Computed values

According to r2SCAN+rVV10, the reaction O-H* + HfCl4 → O-HfCl3* + HCl at a full inhibitor layer of trimethoxy(propyl)silane (bound by Si(nPr)(OMe)3 + H* → SiC5H13O2* + CH4O; 1.8 per nm²) on O-terminated TiN(111) with 1 ML O on the sites of the next N layer and H on 1/3 of the O atoms (1.62 nm² cell) (remark: an unconfirmed saddle) has a reacting H-Cl distance at the transition state of 1.37 Å, a reacting Hf-O distance at the transition state of 2.14 Å, a reacting O-H distance at the transition state of 1.58 Å and a reacting Hf-Cl distance at the transition state of 2.65 Å.
At the r2SCAN+rVV10 level, the reaction O-H* + HfCl4 → O-HfCl3* + HCl at a full inhibitor layer of butanethiol (bound by BuSH → C4H9S* + H*; 0.7 per nm²) on dried a-SiO2 with strained, exposed Si sites and 1.4 free OH/nm² (1.45 nm² cell) (remark: one patch of a glass that a learned potential made; the slab has a lower form) shows a reacting H-Cl distance at the transition state of 1.42 Å, a reacting Hf-O distance at the transition state of 2.02 Å, a reacting O-H distance at the transition state of 1.40 Å and a reacting Hf-Cl distance at the transition state of 2.77 Å.
At the r2SCAN+rVV10 level, the reaction O-H* + MoCl5 → O-MoCl4* + HCl at a full inhibitor layer of acetylacetone (enol) (bound by Hacac + OH* → C5H7O2* + H2O; 2.0 per nm²), less one molecule per cell, on amorphous TiO2 surface bearing 4.1 OH groups per nm² (1.46 nm² cell) (remark: one patch of a glass that a learned potential made) shows a reacting H-Cl distance at the transition state of 1.33 Å, a reacting Mo-O distance at the transition state of 1.74 Å, a reacting O-H distance at the transition state (shortest of 3) of 0.98 Å, a reacting O-H distance at the transition state (longest of 3) of 2.68 Å and a reacting Mo-Cl distance at the transition state of 3.29 Å.
According to r2SCAN+rVV10, the reaction O-H* + MoO2Cl2 → O-MoO2Cl* + HCl at a full inhibitor layer of CF3COOH (bound by CF3COOH + OH* → C2O2F3* + H2O; 3.6 per nm²) on amorphous Al2O3 surface bearing 7.2 OH groups per nm² (1.11 nm² cell) (remark: an unconfirmed saddle; one patch of a glass that a learned potential made; the slab has a lower form) has a reacting H-Cl distance at the transition state of 1.38 Å, a reacting Mo-O distance at the transition state (shorter of two) of 2.01 Å, a reacting Mo-O distance at the transition state (longer of two) of 2.99 Å, a reacting O-H distance at the transition state of 1.49 Å and a reacting Mo-Cl distance at the transition state of 2.80 Å.
At the r2SCAN+rVV10 level, the reaction O-H* + HfCl4 → O-HfCl3* + HCl at a full inhibitor layer of bis(dimethylamino)dimethylsilane (bound by SiMe2(NMe2)2 + H* → SiC4H12N* + C2H7N; 2.3 per nm²), less one molecule per cell, on hydroxylated m-ZrO2(-111) slab carrying 4.5 bridging OH per nm² (1.33 nm² cell) shows a reacting H-Cl distance at the transition state of 1.41 Å, a reacting Hf-O distance at the transition state of 1.94 Å, a reacting O-H distance at the transition state of 1.44 Å and a reacting Hf-Cl distance at the transition state of 3.17 Å.
At the r2SCAN+rVV10 level, the reaction [C4H10O3Si]H* + MoCl5 → [C4H10O3Si]MoCl4* + HCl at a full inhibitor layer of butyltrihydroxysilane (bound by Si(nBu)(OH)3 → SiC4H11O3* + ½ H2; 5.4 per nm²), less one molecule per cell, on bare W(110) (1.48 nm² cell) (remark: an unconfirmed saddle; the reference layer relaxed to a lower form) shows a reacting H-Cl distance at the transition state of 1.31 Å, a reacting Mo-O distance at the transition state of 2.11 Å, a reacting O-H distance at the transition state of 2.03 Å and a reacting Mo-Cl distance at the transition state of 2.55 Å.
At the r2SCAN+rVV10 level, the reaction O-H* + HfCl4 → O-HfCl3* + HCl at a full inhibitor layer of aniline (bound by aniline + OH* → C6H6N* + H2O; 4.2 per nm²), less one molecule per cell, on Cu2O(100) with 5.6 bridging OH per nm² (a model of copper's native oxide) (1.43 nm² cell) shows a reacting H-Cl distance at the transition state of 1.35 Å, a reacting Hf-O distance at the transition state of 1.99 Å, a reacting O-H distance at the transition state of 1.65 Å and a reacting Hf-Cl distance at the transition state of 2.77 Å.
According to r2SCAN+rVV10, the reaction O-H* + HfCl4 → O-HfCl3* + HCl at a full inhibitor layer of iodoethane (bound by EtI → C2H5* + I*; 1.7 per nm²) on amorphous HfO2 surface bearing 6.7 OH groups per nm² (1.19 nm² cell) (remark: one patch of a glass that a learned potential made) has a reacting H-Cl distance at the transition state of 1.36 Å, a reacting Hf-O distance at the transition state of 2.05 Å, a reacting O-H distance at the transition state of 1.59 Å and a reacting Hf-Cl distance at the transition state of 2.77 Å.
According to r2SCAN+rVV10, the reaction [C2H3O2]H* + HfCl4 → [C2H3O2]HfCl3* + HCl at a full inhibitor layer of acetic acid (bound by AcOH + OH* → C2H3O2* + H2O; 3.9 per nm²) on amorphous Ta2O5 surface bearing 4.7 OH groups per nm² (1.27 nm² cell) (remark: an unconfirmed saddle; one patch of a glass that a learned potential made; the slab has a lower form) has a reacting H-Cl distance at the transition state of 1.46 Å, a reacting Hf-O distance at the transition state of 2.25 Å, a reacting O-H distance at the transition state of 1.36 Å and a reacting Hf-Cl distance at the transition state of 2.68 Å.
At the r2SCAN+rVV10 level, the reaction O-H* + MoO2Cl2 → O-MoO2Cl* + HCl at a full inhibitor layer of bis(dimethylamino)dimethylsilane (bound by SiMe2(NMe2)2 + H* → SiC4H12N* + C2H7N; 2.0 per nm²) on OH- and NH-terminated β-Si3N4(0001) (6.0 OH/nm², 6.0 NH/nm²) (1.50 nm² cell) (remark: an unconfirmed saddle; the slab has a lower form) shows a reacting H-Cl distance at the transition state of 1.47 Å, a reacting Mo-O distance at the transition state of 2.04 Å, a reacting O-H distance at the transition state of 1.30 Å and a reacting Mo-Cl distance at the transition state of 3.51 Å.
According to r2SCAN+rVV10, the reaction [C4H10O3P]H* + HfCl4 → [C4H10O3P]HfCl3* + HCl at a full inhibitor layer of butylphosphonic acid (bound by BuPO3H2 → PC4H10O3* + ½ H2; 5.7 per nm²), less one molecule per cell, on bare Ru(0001) surface (1.57 nm² cell) (remark: the reference layer relaxed to a lower form) has a reacting H-Cl distance at the transition state of 2.00 Å, a reacting Hf-O distance at the transition state of 2.69 Å, a reacting O-H distance at the transition state of 0.99 Å and a reacting Hf-Cl distance at the transition state of 2.51 Å.